Crystal & Space group & Case & Functional & Remark & Result & measured \\
\hline
B$_4$AlSb$_5$ & Imm2, No. 44 & - & optB88-vdW & doubtful: the gap is so narrow that the bands may be inverted & harmonic mean of the directional hole effective masses 0.241 m₀ & - \\
ZrSi$_4$GeN$_8$ & I-4, No. 82 & -0.8% biaxial strain parallel to (001) & r2SCAN & doubtful & harmonic mean of the directional hole effective masses 1.991 m₀ & - \\
Zr$_2$HfPb$_3$O$_9$ & Cmmm, No. 65 & - & PBEsol & doubtful & harmonic mean of the directional hole effective masses 0.471 m₀ & - \\
Pb2SnTiO6 & Fm-3m & - & r2SCAN+SOC & - & harmonic mean of the directional hole effective masses 0.551 m₀ & - \\
SnSi5Ge6 & Cm & -2.4% uniaxial strain along [100] & GFN1-xTB (tight binding) & doubtful: the gap is so narrow that the bands may be inverted & harmonic mean of the directional hole effective masses 0.313 m₀ & - \\
Na$_2$HI & P4/mmm, No. 123 & at 1 GPa & revPBE & - & harmonic mean of the directional hole effective masses 0.836 m₀ & - \\
SiSe2 & P6222 & - & GLLB-SC & - & harmonic mean of the directional hole effective masses 0.944 m₀ & - \\
Al$_2$GaIn$_2$N$_5$ & Cm, No. 8 & - & mBJ & - & harmonic mean of the directional hole effective masses 1.070 m₀ & - \\
LaTaO4 & P2/c & -0.5% uniaxial strain along [001] & PBEsol & - & harmonic mean of the directional hole effective masses 1.804 m₀; total energy per atom referenced to zero strain 0.211 meV atom⁻¹; axial stress under uniaxial loading (tensile positive) -0.918 GPa & - \\
stishovite (SiO2) & P42/mnm & at 8 GPa & r2SCAN & - & harmonic mean of the directional hole effective masses 1.221 m₀ & - \\
Al$_2$PAs & P-4m2, No. 115 & - & PBEsol & - & harmonic mean of the directional hole effective masses 0.290 m₀; G$_{VRH}$ 42.45 GPa; polycrystalline Young's modulus (Hill) 108.1 GPa; C11 144.8 GPa; C12 33.64 GPa & - \\
beta-Cu2HgI4 & I-42m & -1.2% biaxial strain in the (100) plane & GFN1-xTB (tight binding) & - & harmonic mean of the directional hole effective masses 1.322 m₀; total energy per atom referenced to zero strain 0.913 meV atom⁻¹; mean biaxial stress (tension positive) -0.370 GPa & - \\
RbCsF$_2$ & P4/mmm, No. 123 & - & PBE & doubtful & harmonic mean of the directional hole effective masses 1.918 m₀ & - \\
MgCdZnS3 & P3m1 & +2.4% biaxial strain in the (0001) plane & PBEsol & - & harmonic mean of the directional hole effective masses 0.468 m₀ & - \\
10H-SiC & P3m1 & -1% uniaxial strain along [0001] & PBEsol & - & harmonic mean of the directional hole effective masses 0.641 m₀; total energy per atom referenced to zero strain 1.819 meV atom⁻¹; axial stress under uniaxial loading (tensile positive) -5.441 GPa & unstrained SiC (α, P63mc): hole mass 1 m_e (weighted average) \\
BiCuBr$_2$I$_2$ & P2/m, No. 10 & at 1.5 GPa & PBE+D3(BJ) & doubtful & harmonic mean of the directional hole effective masses 0.896 m₀ & - \\
Al$_2$Ag$_2$SeS$_3$ & C2, No. 5 & -3% biaxial strain parallel to (001) & PBEsol & doubtful & harmonic mean of the directional hole effective masses 0.596 m₀ & - \\
MnSe$_2$O$_6$ & P2$_1$/c, No. 14 & +1.5% [001] uniaxial strain & LAK & - & harmonic mean of the directional hole effective masses 2.913 m₀; largest on-site spin moment 2.892 μB & - \\
GeSi$_2$O$_6$ & C222, No. 21 & +0.5% [001] uniaxial strain & LDA & doubtful & harmonic mean of the directional hole effective masses 2.950 m₀ & - \\
CaMg2Sb2 & P-3m1 & - & PBE & - & harmonic mean of the directional hole effective masses 0.213 m₀; G$_{VRH}$ 25.88 GPa; polycrystalline Young's modulus (Hill) 63.84 GPa; C11 78.17 GPa; C12 27.31 GPa & - \\
Pd3P2S8 & P-3m1 & +3% uniaxial strain along [1-100] & PBE+D3(BJ) & - & harmonic mean of the directional hole effective masses 1.259 m₀; total energy per atom referenced to zero strain 1.072 meV atom⁻¹; axial stress under uniaxial loading (tensile positive) 0.557 GPa & - \\
MgH$_2$O$_2$ & - & free-standing 2D crystal & PBEsol & - & harmonic mean of the directional hole effective masses 1.094 m₀ & - \\
SnHfS$_3$Se & P3m1, No. 156 & -1.2% [1-100] uniaxial strain & PBE & - & harmonic mean of the directional hole effective masses 0.322 m₀ & - \\
GaCu$_2$ScO$_4$ & P-3m1, No. 164 & at 6 GPa & r2SCAN & doubtful & harmonic mean of the directional hole effective masses 1.001 m₀ & - \\